Within HSE06, neutral antisite Si on the Sn sublattice (Si_Sn) in ordered Si0.5Ge0.25Sn0.25 (space group I212121, orthorhombic) (relative to the pure elements, supercell of 32 atoms) (remark: doubtful: it includes the strain energy of another functional's geometry) is found to have a formation energy E_f of -0.2 eV.
Within PET-MAD-S 1.6 (machine-learned potential), neutral antisite Sc on the Pd sublattice (Sc_Pd) (10-fold site) in ScPdSn (space group P-62c, hexagonal) (relative to the pure elements, supercell of 36 atoms) is found to have a formation energy E_f of 2.8 eV.
Within HSE06, neutral antisite Bi on the P sublattice (Bi_P) in Ba4PBiO (space group I4mm, tetragonal) (relative to the pure elements, supercell of 35 atoms) (remark: doubtful: it includes the strain energy of another functional's geometry) is found to have a formation energy E_f of -0.1 eV.
Within PBEsol, a neutral native Po interstitial (Po_i) in SrPtPoO6 (space group P312, trigonal) (relative to the pure elements, supercell of 27 atoms) is found to have a formation energy E_f of 1.7 eV.